DFT results

a-InGaZnO4 cooled at a rate of 270 × 10¹² K/s, O atom (bonded to 1 In, 1 Ga and 2 Zn; 3.89 Å from the defect) at interstitial H (charge +1; as a hydroxyl; nearest metals Zn at 2.3 Å, In at 2.5 Å, Zn at 2.8 Å, In at 2.9 Å and Zn at 3.1 Å) by DFT (r2SCAN) (remark: such values missed their lab check; a learned potential made the glass; the sign means little, as η is near 1) -> ¹⁷O quadrupolar coupling constant C_Q -2.21 MHz, asymmetry parameter of the nuclear quadrupole interaction 0.96